Simulation summary

Task: estimate the r2SCAN+rVV10 result for atomic N adsorbed on Si(100)-(2×1), with one Cl on each dimer atom (coverage 0.85 per nm²) (remark: the gap nearly closes, so it's sensitive to the cell and method; a bond of the surface opens).
Answer: slab deformation energy 1.23 eV, interaction energy between the distorted adsorbate and distorted surface -6.02 eV, adsorption energy contribution from nonlocal vdW correlation -0.12 eV, adsorption ΔZPE 0.10 eV and largest harmonic wavenumber of the adsorbed species 1178 1/cm

Q: What does r2SCAN+rVV10 give for α-cristobalite SiO$_{2}$(101) (4.9 single silanols per nm²) with adsorbed Fe(CO)$_{5}$ (coverage 0.61 per nm², intact)?
A: The slab deformation energy is 0.03 eV, the adsorbate strain energy (distortion/interaction analysis) is 0.01 eV, the interaction energy between the distorted adsorbate and distorted surface is -0.58 eV and the adsorption energy contribution from nonlocal vdW correlation is -0.34 eV.

Q: What does r2SCAN+rVV10 give for HfI$_{4}$ adsorbed on the hydroxylated α-Al$_{2}$O$_{3}$ (0001) surface (15.3 bridging OH nm⁻²) (coverage 0.73 per nm², intact)?
A: The slab deformation energy is 2.00 eV, the adsorbate strain energy (distortion/interaction analysis) is 3.81 eV, the interaction energy between the distorted adsorbate and distorted surface is -8.60 eV, the adsorption energy contribution from nonlocal vdW correlation is -0.81 eV, the adsorption ΔZPE is 0.02 eV and the largest harmonic wavenumber of the adsorbed species is 166 1/cm.

Task: estimate the r2SCAN+rVV10 result for Mo(CO)6 on bare C-type (bixbyite) In2O3(111) (non-dissociative adsorption, θ = 0.56 nm⁻²) (remark: the gap nearly closes, so it's sensitive to the cell and method; a bond of the surface opens).
Answer: slab deformation energy 1.66 eV, adsorbate strain energy (distortion/interaction analysis) 2.10 eV, interaction energy between the distorted adsorbate and distorted surface -4.87 eV and adsorption energy contribution from nonlocal vdW correlation -0.55 eV

Task: estimate the r2SCAN+rVV10 result for SiMe2Cl2 adsorbed on fluorinated monoclinic HfO2(-111), with 18.3 F per nm² (coverage 0.76 per nm², intact) (remark: the surface is metastable, as it has a lower form).
Answer: slab deformation energy 0.13 eV, adsorbate strain energy (distortion/interaction analysis) 0.03 eV, interaction energy between the distorted adsorbate and distorted surface -0.74 eV and adsorption energy contribution from nonlocal vdW correlation -0.38 eV

Q: What does r2SCAN+rVV10 give for the NH$_{3}$/β-Si$_{3}$N$_{4}$(0001) adsorption system with site densities of 6.0 per nm² for NH$_{2}$ and 6.0 per nm² for NH (coverage 0.67 per nm², intact)?
A: The slab deformation energy is 0.19 eV, the adsorbate strain energy (distortion/interaction analysis) is 0.00 eV, the interaction energy between the distorted adsorbate and distorted surface is -0.49 eV, the adsorption energy contribution from nonlocal vdW correlation is -0.12 eV, the adsorption ΔZPE is 0.08 eV and the largest harmonic wavenumber of the adsorbed species is 3564 1/cm.

Q: What does r2SCAN+rVV10 give for AlMe2(OiPr) adsorbed on bare TiN(100) (coverage 0.86 per nm², intact)?
A: The slab deformation energy is 0.32 eV, the adsorbate strain energy (distortion/interaction analysis) is 0.91 eV, the interaction energy between the distorted adsorbate and distorted surface is -4.11 eV and the adsorption energy contribution from nonlocal vdW correlation is -0.70 eV.

Task: estimate the r2SCAN+rVV10 result for AlMe3 adsorbed on Ru(0001), with a quarter layer of O in hcp hollows (2×2) (coverage 0.99 per nm², intact) (remark: partly dissociated, with a bond stretched by over 18%; at best metastable, as a reacted form is lower in r2SCAN+rVV10).
Answer: slab deformation energy 0.52 eV, adsorbate strain energy (distortion/interaction analysis) 3.54 eV, interaction energy between the distorted adsorbate and distorted surface -5.88 eV and adsorption energy contribution from nonlocal vdW correlation -0.63 eV